{"compound": "the reaction Rh(CH2CHCH2)3* → Rh(CH2CHCH2)2(CH2CHCH)* + H* on Rh(111) precovered with 5.1 H per nm²", "system": "1.57 nm² cell", "method": "rev-vdW-DF2", "dTS(C-H), breaking bond [Å]": 1.56, "modulus of the imaginary harmonic frequency of the transition structure on a rigid slab [cm^-1]": 824, "net Bader charge of the adsorbate at the transition state [e]": 0.06, "ZPE(TS) − ZPE(reactant state) [eV]": -0.22}
{"compound": "CH₃NCH adsorbed on the N-terminated (101̄1) surface of ε-TaN", "method": "rev-vdW-DF2", "d(C_ads–Ta_surf), shortest [Å]": 2.21, "d(N_ads–Ta_surf), shortest [Å]": 2.11, "r(C–H) within the adsorbate [Å]": 1.10, "length of the longest C-N bond within the adsorbed species [Å]": 1.46}
{"compound": "gas-phase dissociative ionization e⁻ + HtBu-amd → tBu-amd⁺ (rearranged) + H + 2 e⁻", "system": "parent molecule: N,N'-di-tert-butylacetamidine", "method": "r2SCAN-D4//ωB97X-D3(BJ)", "0 K thermochemical threshold energy [eV]": 9.24}
{"compound": "short-circuited W(111)/Pca2_1-Hf₀.₅Zr₀.₅O₂(001)/W(111) heterostructure", "system": "8 cation planes thick, ordered alloy, bcc W strained to fit the film, abrupt single-domain model, polarization counted from cubic fluorite", "method": "r2SCAN+rVV10", "remark": "not checked against measurements", "electrode ε2 (lower principal value, matched to film, tensile +) [%]": -6.7, "higher principal epitaxial strain of the electrode on the film (tensile positive) [%]": -1.3}
{"compound": "hydroxylated monoclinic HfO2(-111), with 2.3 terminal OH and 2.3 bridging OH per nm²", "system": "HfCl4 adsorbed, 1.31 nm² cell", "method": "r2SCAN+rVV10", "shortest Hf–O distance between the molecule and the surface (Hf in the molecule, O in the surface) [Å]": 2.08, "shortest Cl–Hf distance between the molecule and the surface (Cl in the molecule, Hf in the surface) [Å]": 2.58, "shortest Cl–H distance between the molecule and the surface (Cl in the molecule, H in the surface) [Å]": 2.01, "maximum adsorption-induced Hf–Cl bond stretching in the molecule [%]": 11, "net charge of the adsorbed molecule by Bader charge analysis [e]": -0.10}
{"compound": "superlattice built from repeated rutile TiO₂/SiO₂ (110) bilayers", "system": "3 and 1 cation planes in turn, stress-free, space group Pmma, the ideal rutile cell's axes a ≤ b, single domain at 0 K and fixed strain", "method": "r2SCAN+rVV10 with PBEsol's Born charges and ε∞", "remark": "this method missed its lab check; functionals give different space groups; undoped rutile TiO2 comes out much too soft", "cross-plane relative permittivity εr between applied fields of ±1 MV/cm": 43.2, "out-of-plane polarisation induced by a field of 1 MV/cm [μC cm⁻²]": 3.74, "out-of-plane ESD at 1 MV/cm [J/cm³]": 1.86}
{"compound": "amorphous InGaO_x (In/Ga = 1/5)", "system": "In atom (with a share of the trapped electrons; neighbours O at 2.14, 2.26, 2.36 and 2.56 Å; nearest metal Ga at 2.58 Å; 4.13 Å from the defect) at interstitial H (charge -1; as a hydroxyl; nearest metals Ga at 2.6 Å, Ga at 2.6 Å, Ga at 2.7 Å, Ga at 2.8 Å and Ga at 2.8 Å)", "method": "DFT (r2SCAN)", "remark": "a learned potential made the glass; metals trap two of the electrons, and in HSE06 such forms are almost never as stable as charge +1; includes a lasting rearrangement of the glass", "excess s-electron population in the atomic sphere over that of the same atom in the absence of the defect": 0.17}
{"compound": "the gas-phase dissociative electron attachment e⁻ + InCl2(NHtBu) → InCl2⁻ + NHtBu", "method": "PBE0-D3(BJ)//ωB97X-D3(BJ)", "remark": "not checked against measurements", "0 K thermochemical threshold energy [eV]": -0.63}
{"compound": "HF adsorbed on bare zinc-blende ZnS(110)", "system": "coverage 0.82 per nm², intact", "method": "HSE06-D3//r2SCAN+rVV10", "remark": "the same calculation in r2SCAN+rVV10 missed its lab check", "adsorption energy E_ads (negative = exothermic) [eV]": -0.55}
{"compound": "amorphous Hf2Si2O5N2", "system": "reaction Hf-O + HF → Hf-F + H-O of one molecule with one Hf-O bond, at one 2.02 Å bond picked for a low transition state, with the attacked Hf bonded to 6 O, and the leaving O to 2 Hf at an angle of 104° to the bond", "method": "r2SCAN on r2SCAN+rVV10 geometries", "remark": "the same calculation in r2SCAN+rVV10 missed its lab check on reaction energies; a learned potential made the glass; other bonds change too; the search is unsure in glasses with a metal; the molecule falls apart with no barrier; the attacked bond doesn't fully break; includes a lasting rearrangement of the glass", "reaction energy ΔE referenced to the isolated molecule and the bare glass, negative if favorable [eV]": -1.97}
{"compound": "In-Ga-Zn oxide (amorphous, 1:2:1 metal atomic ratio)", "system": "Zn atom (bonded to 5 O; 3.94 Å from the defect) at interstitial H (charge -1; as a hydroxyl; nearest metals Zn at 2.4 Å, Ga at 2.5 Å, Zn at 2.6 Å, Ga at 2.7 Å and Zn at 2.7 Å)", "method": "DFT (r2SCAN)", "remark": "not checked against measurements; a learned potential made the glass; it may ionize in a larger cell; metals trap two of the electrons, and in HSE06 such forms are almost never as stable as charge +1; without the cell's charged background, about 0.2 eV higher per unit of positive charge; with the core hole its sign may differ", "initial-state Zn 1s binding energy relative to the average for zinc in the defect-free film [eV]": -0.34, "initial-state chemical shift of the Zn 1s XPS binding energy from the same atom's defect-free value [eV]": 0.01}
{"compound": "Si0.5Ge0.5(100)-(2×1), with one H on each dimer atom, after adsorbing 3.3 O per nm²", "system": "removal of one surface atom as GeO(g), 1.23 nm² cell", "method": "RPBE//r2SCAN+rVV10", "remark": "not checked against measurements; a rebuilt layer, which a real surface needn't reach; an upper bound; one random arrangement of the alloy", "removal energy of the most easily removed site found, with surface species providing any ligands [eV]": 3.49}
{"compound": "isolated slab with 5 metal-atom layers built from bulk ferroelectric Pca21 Hf₀.₅Zr₀.₅O₂ in the (111) orientation", "system": "polar axis c, Hf and Zr in alternate planes, with 1 × (O²⁻ added on the positive face and O²⁻ taken off on the negative face) per 45 Å² cell", "method": "r2SCAN+rVV10", "remark": "the same calculation in HSE06 missed its lab check; it may have no barrier to the lower form; only metastable; the k-mesh can miss a band edge", "ionisation energy I from bulk Ev at the surface with positive bound charge [eV]": 8.59, "IE from the bulk valence band edge (P⁻ face) [eV]": 5.64}
{"compound": "short-circuited Ru(0001)/Pca2_1-Hf₀.₅Zr₀.₅O₂(111)/Ru(0001) heterostructure", "system": "6 cation planes thick, ordered alloy, hcp Ru strained to fit the film, abrupt single-domain model, polarization counted from cubic fluorite, with 1/2 O removed for each outermost cation at its top interface, polarized toward the top interface", "method": "TASK on r2SCAN+rVV10 geometries", "remark": "not checked against measurements", "n-type Schottky barrier shift at the top interface with respect to the stoichiometric case [eV]": -0.48}
{"compound": "alpha-quartz O₂Si", "space_group": "#154", "system": "As–vacancy complex (As_Si–V_O), net spin 0 μB at charge +1 and 1 μB at charge 0, in a metastable form at charge +1", "method": "HISS", "remark": "such barriers missed their lab check, and real ones can be far lower", "Marcus-theory energy barrier to hole capture, initial charge 0 [eV]": 1.18}
{"compound": "non-crystalline InGaZnO₄ formed by cooling at 3 kelvin per picosecond", "system": "Ga atom (bonded to 4 O; 2.61 Å from the defect) at interstitial H (charge -1; as H on metal; nearest metals In at 1.8 Å, Ga at 2.1 Å, Ga at 2.6 Å, Ga at 2.8 Å and Ga at 2.8 Å)", "method": "LAK on r2SCAN geometries", "remark": "such values missed their lab check; a learned potential made the glass; usually not the lowest form at this charge; includes a lasting rearrangement of the glass", "NQCC C_Q for Ga-71 [MHz]": 14.9}
{"compound": "aqueous cleavage of the As-O bond of As(OH)2-OAs(OH)2 (a cluster model of the native oxide of a III-V compound of As) by HF with H3O⁺", "system": "3 further explicit waters, etchant at 1 mol/L, its parts already together, direct path with no adduct", "method": "r2SCAN-D4/SMD//B3LYP-D4", "remark": "this method missed its lab check", "complexation free energy at 25 °C (reactant complex minus separated reactants) [kJ/mol]": 13.5, "Gibbs free energy of the transition state (As–F formation, As–O cleavage, 2 H transfers) relative to the separated reactants at 25 °C [kJ/mol]": 50.3, "Gibbs free energy of the product complex relative to the separated reactants at 25 °C [kJ/mol]": -2.5}
{"compound": "the gas-phase dissociative ionization e⁻ + CNMe → NMe + C⁺ + 2 e⁻", "system": "parent molecule: methyl isocyanide", "method": "B2GP-PLYP-D3(BJ)//ωB97X-D3(BJ)", "remark": "this method's mean absolute error is over its lab check's limit", "0 K thermochemical threshold energy [eV]": 20.02}
{"compound": "H-terminated Ge(110)", "system": "reaction Si3H8(g) + H* → Si2H5* + SiH4(g) (exchange with a surface group; the molecule's Si atom gives one of its own H atoms to the leaving group, and takes the surface's) at a surface Ge atom, 1.36 nm² cell", "method": "RPBE//r2SCAN+rVV10", "remark": "not checked against measurements", "energy barrier measured from the adsorbed state [eV]": 1.76, "transition state energy with respect to the isolated reactants [eV]": 1.99, "energy barrier of the reverse surface reaction, from adsorbed products [eV]": 1.90, "ΔE‡_overall, largest rise from any state to a subsequent one, desorption step included [eV]": 1.99}
{"compound": "Ti at the Σ5 (310)[001] symmetric tilt grain boundary of Al (fcc)", "system": "0.99 solute atoms per nm²", "method": "DFT (r2SCAN)", "remark": "this method missed its lab check; the solute's site lies off the boundary plane", "ΔE_seg of the lowest-energy segregation site vs. the most stable bulk Al site (negative = favourable) [eV]": 0.02}
{"compound": "AlN(0001) with Al on-top site coverages θ(OH) = 0.75 and θ(H₂O) = 0.25", "system": "band of the scissor of OH2 bonded to Al (the higher in wavenumber of 2 such; one mode per cell), 1.0 nm² cell", "method": "DFT (PBEsol)", "remark": "the slab has an unscreened polarization field", "harmonic wavenumber [cm^-1]": 1518}
{"compound": "amorphous Al₂O₃ surface with an OH density of 7.2 nm⁻²", "system": "reaction [C6H4N3]* + MoCl5 → Cl* + [C6H4N3]MoCl4 at a full inhibitor layer of benzotriazole (bound by benzotriazole + OH* → C6H4N3* + H2O; 3.6 per nm²), less one molecule per cell,, 1.11 nm² cell, gas at 10 Pa", "method": "transition-state theory on optB88-vdW//r2SCAN+rVV10", "remark": "not checked against measurements; from a constrained structure, not a true saddle; one patch of a glass that a learned potential made; the slab has a lower form; the true top may be higher; with estimated vibrations", "log₁₀ of the net reaction rate per surface site (s⁻¹) at 250 °C, side reactions ignored": -2.6, "log₁₀ of the net reaction rate per surface site (s⁻¹) at 400 °C, side reactions ignored": -1.6, "log₁₀ of the net reaction rate per surface site (s⁻¹) at 550 °C, side reactions ignored": -1.6}
{"compound": "gaseous InC8H18NO in the saturated vapor over solid In2(C6H12NO)2(Me)4 (C6H12NO has SMILES CC([O-])=NC(C)(C)C)", "system": "molecular crystal, space group P-1, hypothetical packing copied from the Al analogue", "method": "rev-vdW-DF2", "remark": "this method missed its lab check on differences between like compounds; melting and decomposition are ignored; this method overstates metal-organics' vapor pressures, on average over tenfold; this functional's sublimation energies depend on the pseudopotentials", "vapour-phase mole fraction at the temperature where the vapour pressure reaches 1 Torr": 0.92}
{"compound": "gas-phase dissociative ionization e⁻ + InMe(NMe3) → InMe + NMe3⁺ + 2 e⁻", "method": "CCSD(T)//ωB97X-D3(BJ)", "remark": "not checked against measurements", "0 K thermochemical threshold energy [eV]": 8.32}
{"compound": "gas-phase reaction Pt(CO)3(PF3) → Pt(CO)2(PF3) + CO", "method": "a collision-limit estimate on ωB97M-V//PBE0-D3(BJ)", "remark": "not checked against measurements; at the collision or kT/h limit", "log10(k∞,max/s⁻¹) at 300 °C": 13.1, "log10(k∞,max/s⁻¹) at 400 °C": 13.1}
{"compound": "the reaction AlH2* + CoCl2* → AlH2Cl* + CoCl* on Al/Co-terminated CoAl(110)", "method": "harmonic transition-state theory on r2SCAN+rVV10//rev-vdW-DF2", "remark": "the same calculation in rev-vdW-DF2 missed its lab check on barriers; the energy of spin polarization is rev-vdW-DF2's; may be too high, as its change with spin is borrowed; the saddle is only one stage's, and another may be higher; DFT didn't follow the whole path; the slab's lower magnetic state isn't used", "log10 of the forward rate constant in site⁻¹ s⁻¹ at 200 °C and unit coverages": 9.6, "log10 of the forward rate constant in site⁻¹ s⁻¹ at 300 °C and unit coverages": 10.1, "log10 of the forward rate constant in site⁻¹ s⁻¹ at 400 °C and unit coverages": 10.5}
{"compound": "2H-MoSe2 (P63/mmc) with As on 1.56% of the Se sites (5.0×10²⁰ cm⁻³)", "system": "bulk layered crystal, periodic array of neutral dopants, at the undoped r2SCAN+rVV10 lattice, no spin-orbit coupling", "method": "r2SCAN on r2SCAN+rVV10 geometries", "remark": "not checked against measurements; the sampled k-points may miss some valleys", "distance of EF below the VB edge (undoped host, equal number of holes, jellium countercharge) [eV]": 0.239}
{"compound": "Mo(110) slab with a p(2×1) array of O adatoms in threefold-coordinated hollows (½ monolayer)", "system": "surface Mo atom (bonded to 2 O and 10 Mo, and to Cl of the adsorbate; 1.1 Å below the adsorbate-free surface's top heavy atom; one of 2 alike) beside reacted MoCl5 (split into Cl4Mo (on Mo and O) and Cl (on Mo)), coverage 0.89 per nm²", "method": "r2SCAN ΔSCF on r2SCAN+rVV10 geometries", "remark": "its lab check passed, but had no case like this; other products may be lower", "Mo 3d5/2 core-level binding energy (CLBE, Fermi-level reference, aligned to one measured peak) [eV]": 228.25, "Mo 3d5/2 chemical shift referenced to the substrate's own Mo 3d5/2 line [eV]": 0.35, "Mo 3d5/2 CLS in the initial-state approximation, relative to the substrate peak [eV]": 0.44, "final-state (screening) contribution to the Mo 3d5/2 binding energy shift from the substrate line [eV]": -0.09}
{"compound": "gas-phase dissociation SiMe3(O2CH) → SiMe3 + O2CH", "method": "ωB97M-V//ωB97X-D3(BJ)", "remark": "not checked against measurements", "bond dissociation energy at 0 K [eV]": 5.50}
{"compound": "Si(111) with every top Si atom bearing a single Cl", "system": "etch step (*Si)2SiCl2 + HCl(g) → (*Si)SiCl3 + *SiH (HCl breaking the Si-Si back bond; once the site has reacted with 1 HCl), 1.15 nm² cell", "method": "transition-state theory on ωB97M-V//r2SCAN+rVV10", "remark": "r2SCAN+rVV10 missed its lab check on barriers; includes the strain of a crowded layer", "log10 of the rate per empty site in s⁻¹ for gas-phase reactant at 1 Torr crossing the barrier at 25 °C": -44.7, "log10 of the rate per empty site in s⁻¹ for gas-phase reactant at 1 Torr crossing the barrier at 250 °C": -24.2, "log10 of the rate per empty site in s⁻¹ for gas-phase reactant at 1 Torr crossing the barrier at 600 °C": -13.2, "lg(k/s⁻¹) at 25 °C, reactant already adsorbed": -38.4}
{"compound": "GaN", "space_group": "#186", "system": "inversion boundary (IDB* model) with (101̄0) boundary plane, under 3% tensile strain along the plane's normal, counting the work against that constant stress, repeated every 32 Å", "method": "HSE06 on r2SCAN geometries", "remark": "not checked against measurements", "calculated bandgap of the fault-free crystal [eV]": 2.940}
{"compound": "O vacancy with added 2 H near the interface of amorphous Al2O3 on β-Ga2O3(-201)", "system": "1.1 Å into the β-Ga2O3 from interface 1", "method": "DFT (r2SCAN)", "remark": "one site in one model; not checked against measurements", "binding energy (positive if bound) relative to 2 separate atoms of interstitial H 4.3 Å into the β-Ga2O3 (Fermi level at the CBM of β-Ga2O3) [eV]": 0.08}